DFT results

compound	space group	system	method	remark	substitution energy [eV]
cubic SrSi₂	P4₁32	Ge_Si, 1-in-16 replacement	LDA	doubtful: it includes the strain energy of another functional's geometry	-0.08